Simulation summary

| crystal | system | method | remark | result |
|---|---|---|---|---|
| amorphous SiOCN with 11% H (modelled as Si40O40N18C10H14) | reaction Si-N + H2S → Si-SH + H-N of one molecule with one Si-N bond, at one 1.81 Å bond picked as typical, with the attacked Si bonded to 2 O and 2 N, and the leaving N to 3 Si at angles of 106° and 127° to the bond, in the product | r2SCAN+rVV10 | the glass is a bond-switching model | interatomic distance from the attacked Si center to the leaving-group N 2.85 Å; Si–S_mol distance at the attacked Si 2.21 Å; separation between the incoming molecule's S and the transferred H 1.94 Å; leaving N–transferred H separation 1.03 Å |
| amorphous Si4O5N2 | reaction Si-N + HCl → Si-Cl + H-N of one molecule with one Si-N bond, at one 1.71 Å bond picked as typical, with the attacked Si bonded to 1 O and 3 N, and the leaving N to 3 Si at angles of 113° and 119° to the bond, in the product | r2SCAN+rVV10 | a learned potential made the glass; the attacked bond doesn't fully break | interatomic distance from the attacked Si center to the leaving-group N 1.85 Å; Si–Cl_mol distance at the attacked Si 2.42 Å; separation between the incoming molecule's Cl and the transferred H 2.50 Å; leaving N–transferred H separation 1.04 Å |